Simulation summary

## Ba₃Ca₂N₆Si₂ (C2/c, No. 15)
r²SCAN shifted to the HSE06 gap results
refractive index in the long-wavelength limit: 2.26
electronic contribution to the dielectric constant: 5.12
optical constant n at 589 nm: 2.38
birefringence Δn at long wavelengths: 0.041
Δn(589 nm): 0.067
ν_d: 13

## S₂Sr (I4/mcm, No. 140)
r²SCAN shifted to the HSE06 gap results
refractive index in the long-wavelength limit: 2.23
electronic contribution to the dielectric constant: 4.99
optical constant n at 589 nm: 2.33
birefringence Δn at long wavelengths: 0.246
Δn(589 nm): 0.283
direct absorption edge (α = 1 μm⁻¹): 3.14 eV

## KTl2In3F12 (R-3m)
r²SCAN shifted to the HSE06 gap results
refractive index in the long-wavelength limit: 1.57
electronic contribution to the dielectric constant: 2.46
optical constant n at 589 nm: 1.59
birefringence Δn at long wavelengths: 0.037
Δn(589 nm): 0.041
ν_d: 38

## CeN₂Zn (R3̄m, No. 166)
r²SCAN shifted to the HSE06 gap results
refractive index in the long-wavelength limit: 2.59
electronic contribution to the dielectric constant: 6.73
optical constant n at 589 nm: 2.83
birefringence Δn at long wavelengths: 0.024
Δn(589 nm): 0.032
direct absorption edge (α = 1 μm⁻¹): 2.89 eV

## As₄Mg₃Rb₂Si (C222, No. 21)
r²SCAN+rVV10 shifted to the HSE06 gap results
refractive index in the long-wavelength limit: 2.63
electronic contribution to the dielectric constant: 6.91
optical constant n at 589 nm: 3.08
birefringence Δn at long wavelengths: 0.130
Δn(589 nm): 0.124
direct absorption edge (α = 1 μm⁻¹): 2.07 eV

## Cs2SrPbBr6 (P4/mmm)
r²SCAN+rVV10 shifted to the HSE06 gap results
refractive index in the long-wavelength limit: 1.86
electronic contribution to the dielectric constant: 3.47
optical constant n at 589 nm: 1.95
birefringence Δn at long wavelengths: 0.071
Δn(589 nm): 0.126
ν_d: 9.9

## Sr3Co2IrO9 (C2)
r²SCAN+U shifted to the HSE06 gap results
refractive index in the long-wavelength limit: 2.57
electronic contribution to the dielectric constant: 6.63
optical constant n at 589 nm: 3.07
birefringence Δn at long wavelengths: 0.064
Δn(589 nm): 0.225
direct absorption edge (α = 1 μm⁻¹): 2.10 eV

## Ba₃La₂MoO₉ (P3̄m1, No. 164)
r²SCAN shifted to the HSE06 gap results
refractive index in the long-wavelength limit: 2.09
electronic contribution to the dielectric constant: 4.35
optical constant n at 589 nm: 2.15
birefringence Δn at long wavelengths: 0.017
Δn(589 nm): 0.017
ν_d: 21

## CrNa₄O₈V₃ (C2/m, No. 12)
r²SCAN+U shifted to the HSE06 gap results
refractive index in the long-wavelength limit: 1.98
electronic contribution to the dielectric constant: 3.91
optical constant n at 589 nm: 2.05
birefringence Δn at long wavelengths: 0.273
Δn(589 nm): 0.372
direct absorption edge (α = 1 μm⁻¹): 2.95 eV

## AcBeGeH (P3m1, No. 156)
r²SCAN shifted to the HSE06 gap results
refractive index in the long-wavelength limit: 4.00
electronic contribution to the dielectric constant: 16.0
optical constant n at 589 nm: 4.86
birefringence Δn at long wavelengths: 0.011
Δn(589 nm): 1.206
direct absorption edge (α = 1 μm⁻¹): 1.61 eV

## α-CrF4 (P42/mnm)
r²SCAN+U+rVV10 shifted to the HSE06 gap results
refractive index in the long-wavelength limit: 1.69
electronic contribution to the dielectric constant: 2.85
optical constant n at 589 nm: 1.72
birefringence Δn at long wavelengths: 0.181
Δn(589 nm): 0.197
ν_d: 31

## Cs₂F₁₂Mg₃Np (R3̄m, No. 166)
r²SCAN shifted to the HSE06 gap results
refractive index in the long-wavelength limit: 1.45
electronic contribution to the dielectric constant: 2.10
optical constant n at 589 nm: 1.46
birefringence Δn at long wavelengths: 0.010
Δn(589 nm): 0.010
ν_d: 88

## C₂₄H₃₆CoN₂O₈ (P1, No. 1)
r²SCAN+rVV10 shifted to the HSE06 gap results
refractive index in the long-wavelength limit: 1.57
electronic contribution to the dielectric constant: 2.48
optical constant n at 589 nm: 1.59
birefringence Δn at long wavelengths: 0.057
Δn(589 nm): 0.061
ν_d: 63

## At₂Br₅Ca₂Cs₃ (I4/mmm, No. 139)
r²SCAN+rVV10 shifted to the HSE06 gap results
refractive index in the long-wavelength limit: 1.80
electronic contribution to the dielectric constant: 3.25
optical constant n at 589 nm: 1.85
birefringence Δn at long wavelengths: 0.022
Δn(589 nm): 0.025
ν_d: 26

## Cs₃La₂PuTe₆ (C2/m, No. 12)
r²SCAN+rVV10 shifted to the HSE06 gap results
refractive index in the long-wavelength limit: 2.29
electronic contribution to the dielectric constant: 5.25
optical constant n at 589 nm: 2.46
birefringence Δn at long wavelengths: 0.121
Δn(589 nm): 0.189
direct absorption edge (α = 1 μm⁻¹): 2.44 eV

## Bi₂InK₃ (Ibam, No. 72)
r²SCAN+rVV10 shifted to the HSE06 gap results
refractive index in the long-wavelength limit: 3.11
electronic contribution to the dielectric constant: 9.69
optical constant n at 589 nm: 3.44
birefringence Δn at long wavelengths: 0.196
Δn(589 nm): 1.030
direct absorption edge (α = 1 μm⁻¹): 0.80 eV

## DyRb₂S₄Y (P2/m, No. 10)
r²SCAN+rVV10 shifted to the HSE06 gap results
refractive index in the long-wavelength limit: 2.15
electronic contribution to the dielectric constant: 4.60
optical constant n at 589 nm: 2.24
birefringence Δn at long wavelengths: 0.082
Δn(589 nm): 0.104
ν_d: 16

## C₁₀H₉N (P2₁/c, No. 14)
r²SCAN+rVV10 shifted to the HSE06 gap results
refractive index in the long-wavelength limit: 1.87
electronic contribution to the dielectric constant: 3.50
optical constant n at 589 nm: 1.95
birefringence Δn at long wavelengths: 0.512
Δn(589 nm): 0.600
ν_d: 15

## alpha-La₂O₆W
r²SCAN shifted to the HSE06 gap results
refractive index in the long-wavelength limit: 2.06
electronic contribution to the dielectric constant: 4.25
optical constant n at 589 nm: 2.11
birefringence Δn at long wavelengths: 0.007
Δn(589 nm): 0.010
ν_d: 30

## Br₈KNpPb₂ (P2/m, No. 10)
r²SCAN+rVV10 shifted to the HSE06 gap results
refractive index in the long-wavelength limit: 1.93
electronic contribution to the dielectric constant: 3.73
optical constant n at 589 nm: 2.00
birefringence Δn at long wavelengths: 0.049
Δn(589 nm): 0.062
ν_d: 19

## Ba2CaCuGa2F14 (C2/c)
r²SCAN shifted to the HSE06 gap results
refractive index in the long-wavelength limit: 1.47
electronic contribution to the dielectric constant: 2.15
optical constant n at 589 nm: 1.47
birefringence Δn at long wavelengths: 0.011
Δn(589 nm): 0.012
ν_d: 120

## BaSn₅Te₆ (C2/m, No. 12)
r²SCAN+rVV10 shifted to the HSE06 gap results
refractive index in the long-wavelength limit: 5.04
electronic contribution to the dielectric constant: 25.4
optical constant n at 589 nm: 5.16
birefringence Δn at long wavelengths: 0.128
Δn(589 nm): 1.486
direct absorption edge (α = 1 μm⁻¹): 0.94 eV

## AcC₂LiN₄ (P2₁/m, No. 11)
r²SCAN shifted to the HSE06 gap results
refractive index in the long-wavelength limit: 1.97
electronic contribution to the dielectric constant: 3.88
optical constant n at 589 nm: 2.02
birefringence Δn at long wavelengths: 0.404
Δn(589 nm): 0.444
ν_d: 30

## Ba(NH3)2(BH4)2 (Pnc2)
r²SCAN+rVV10 shifted to the HSE06 gap results
refractive index in the long-wavelength limit: 1.57
electronic contribution to the dielectric constant: 2.48
optical constant n at 589 nm: 1.59
birefringence Δn at long wavelengths: 0.003
Δn(589 nm): 0.003
ν_d: 53